Computed values

A neutral native zirconium interstitial (Zr(i)) in SnZrNi2O6 (R3) (supercell size: 40 atoms) was studied in r2SCAN (remark: not the ground state), where its largest shift of a host atom equals 1.080 Å. Within PBEsol, a neutral cobalt antisite on the yttrium site (Co(Y)) in Sn2Al3CoY3 (P31m) (supercell size: 27 atoms) is found to have a largest shift of a host atom of 0.171 Å. Within r2SCAN, a neutral native tellurium interstitial (Te(i)) in PtCo2Te4 (Fd-3m) (supercell size: 28 atoms) is found to have a largest shift of a host atom of 1.555 Å. A neutral hydrogen interstitial (H(i)) in MnHgO3 (R-3) (supercell size: 30 atoms) was studied in r2SCAN, where its largest shift of a host atom equals 0.635 Å. Within r2SCAN, a neutral oxygen interstitial (O(i)) in Co3IrSi2 (Pmc21) (supercell size: 24 atoms) is found to have a largest shift of a host atom of 0.701 Å. A neutral lithium interstitial (Li(i)) in AcNaTe2 (R-3m) (supercell size: 28 atoms) was studied in r2SCAN, where its largest shift of a host atom equals 0.321 Å. Within r2SCAN, a neutral native indium interstitial (In(i)) in PbIn2CaCl6 (R3) (supercell size: 30 atoms) is found to have a largest shift of a host atom of 2.365 Å. Within r2SCAN, a neutral O interstitial in Ti5Pt4NiGe5 (Cm) (45-atom cell) is found to have a largest shift of a host atom of 0.557 Å.